| Compound | System | Method | Remark | Activation energy from the adsorbed reactant [eV] |
|---|---|---|---|---|
| CH2CH* dissociation to C2H2* + H* at the (10-11) surface of ruthenium | - | r2SCAN+rVV10//rev-vdW-DF2 | the same calculation in rev-vdW-DF2 missed its lab check | 0.10 |
| reaction cyclo[C(CH2CH3)CH2CHCHCHCH]* → PhEt* + H* on Mo(111) | PhEt: ethylbenzene | optB88-vdW//rev-vdW-DF2 | the same calculation in rev-vdW-DF2 missed its lab check | 0.39 |